(-111) surface of monoclinic ZrO2, hydroxylated with 4.5 bridging OH per nm², reaction O-H* + Zr(MeCp)2Me(OMe) → O-Zr(MeCp)2(OMe)* + CH4 (first ligand exchange), 1.33 nm² cell
functional: HSE06-D3(BJ)//r²SCAN+rVV10
remark: not checked against measurements
E_rxn (non-interacting reactants to non-interacting products): -2.98 eV
E(separated products) − E(separated reactants) at the best site found: -3.27 eV
reaction energy ΔEr before product desorption, referenced to the separated reactants: -3.31 eV
energy required to desorb the gaseous product: 0.33 eV

hydroxylated (0001) surface of hexagonal La2O3 with 10.0 OH groups per nm², reaction O-H* + O-Ta(NtBu)(NEt2)2* → (O)2Ta(NtBu)(NEt2)* + HNEt2 (later ligand exchange; following O-H* + Ta(NtBu)(NEt2)3 → O-Ta(NtBu)(NEt2)2* + HNEt2; the grafted Ta is bonded to one O and one OH of the surface), 1.20 nm² cell
functional: ωB97M-V//r²SCAN+rVV10
remark: not checked against measurements; may be largely strain; other bonds change too
energy change of reaction, final state = separated products: 1.38 eV
reaction energy, final state = products on the surface before desorption: 0.18 eV
ΔE_des of the gaseous product: 1.21 eV

the reaction SiClI2* → SiClI* + I* on Si/Ti-terminated Ti5Si3(0001)
functional: optB88-vdW//rev-vdW-DF2
remark: not checked against measurements; the program warned about an electronic state
reaction energy with each species adsorbed separately: -1.47 eV

CH3CH* + O* → CH3C* + OH* on Ir(100)
functional: optB88-vdW//rev-vdW-DF2
remark: not checked against measurements
reaction energy with each species adsorbed separately: -0.74 eV